First-principles data

LiMgAlSe3 in Cm, monoclinic by DD-r2SCANH with spin-orbit coupling → calculated energy band gap 3.96 eV
Sc6IrO12 in R-3, rhombohedral by hybrid DFT (HSE06) → calculated energy band gap 2.02 eV
strontium digermanide in Pnma, orthorhombic by G0W0 with spin-orbit coupling → calculated energy band gap 0.94 eV
Pt15VSe16 in Fmm2, orthorhombic by DFT (r2SCAN) → calculated energy band gap 0.00 eV
Sr4CaO5 in I4/m, tetragonal by DD-RSH-CAM with spin-orbit coupling → calculated energy band gap 6.49 eV
MgAl2Po4 in I-4, tetragonal by hybrid DFT (HSE06) → calculated energy band gap 1.74 eV
SnVO4 in Cmmm, orthorhombic by hybrid DFT (HSE06) → calculated energy band gap 2.74 eV
Al2CS in I-42d, tetragonal by DD-r2SCANH → calculated energy band gap 3.00 eV
Sr4Ti3IrO12 in P4/m by hybrid DFT (HSE06) → calculated energy band gap 1.54 eV
Ti2SnO5 in Pmmn, orthorhombic by G0W0 with spin-orbit coupling → calculated energy band gap 3.18 eV
InAlP2 in P-4m2, tetragonal, start: r²SCAN by GW (G0W0@r2SCAN) → calculated energy band gap 2.46 eV; vs experimental value: Al0.5In0.5P (alloy, F-43m): smallest direct gap 2.61 eV (film, 6e+17 carriers per cm³, p-type cladding layer in laser structure, photoreflectance)
Hf4NbC5 in R-3m by DFT (r2SCAN) → calculated energy band gap 0.00 eV